| Compound | Case | Theory | Remark | ε∞ along a | ε∞ (E ∥ b) | Optical dielectric constant along the c axis |
|---|---|---|---|---|---|---|
| rutile TiO2 | (101) film at +0.5% biaxial strain, space group P21/c, the ideal rutile cell's axes | LDA | the same calculation in PBEsol on the r2SCAN+rVV10 structure missed its lab check | 7.40 | 7.42 | 8.91 |
| Be-substituted rocksalt MgO (2 Be_Mg per 16-f.u. cell) | one quasi-random cell, (111) film clamped to the lattice of NbN, space group P1, pseudocubic axes a ≤ b ≤ c | LDA | the same calculation in PBEsol on the r2SCAN+rVV10 structure missed its lab check | 3.20 | 3.21 | 3.23 |
| perovskite superlattice with SrTiO3 and BaTiO3 layered parallel to the (111) plane | 1 and 3 cation planes in turn, stress-free, space group R3m, pseudocubic axes a ≤ b ≤ c | PBEsol on r²SCAN+rVV10 geometries | this method missed its lab check | 6.03 | 6.03 | 6.05 |
| a (001) superlattice of anatase TiO2 and SiO2 | 1 and 1 cation planes in turn, stress-free, space group I-4m2, the ideal anatase cell's axes a ≤ b | PBEsol | the same calculation in PBEsol on the r2SCAN+rVV10 structure missed its lab check | 4.91 | 4.91 | 5.20 |